Computed values

| compound | system | functional | remark | result |
|---|---|---|---|---|
| amorphous Al3O3N | reaction Al-O + H2 → Al-H + H-O of one molecule with one Al-O bond, at one 1.78 Å bond picked for a low product, with the attacked Al bonded to 4 O and 1 N, and the leaving O to 3 Al at angles of 131° and 134° to the bond | transition-state theory on r2SCAN+rVV10 | not checked against measurements; a learned potential made the glass; other bonds change too; the search is unsure in glasses with a metal; rough, as the saddle's unstable mode wasn't resolved; the attacked bond doesn't fully break; no tunnelling or back reaction | intrinsic rate constant at 400 °C with the molecule in place at the bond (log10 of the value in s⁻¹) 5.3; log10 of the rate in s⁻¹, normalized per bond, at the equilibrium gas loading for 1 bar and 400 °C -7.4; intrinsic rate constant at 900 °C with the molecule in place at the bond (log10 of the value in s⁻¹) 8.3; log10 of the rate in s⁻¹, normalized per bond, at the equilibrium gas loading for 1 bar and 900 °C -1.6 |
| inward hopping of C at the Sc termination of ScSi(010) | c < a < b setting, C at 1.7 nm⁻², most stable surface site → most stable subsurface site ≤ 2.15 Å deep | RPBE + harmonic transition-state theory on rescaled rev-vdW-DF2 geometries and vibrations | not checked against measurements; run without spin, though it may be magnetic | log10 k (k in s⁻¹) at 200 °C 4.8; log10 k (k in s⁻¹) at 300 °C 6.3; log10 k (k in s⁻¹) at 400 °C 7.3 |